When LaRh2ZnIn2 (space group Cccm) is calculated with SG4 (remark: doubtful: it includes the strain energy of another functional's geometry), the ΔH_mix relative to LaRh2Zn3 (P6/mmm) and LaRh2In3 (P6/mmm) is 11.50 meV per atom.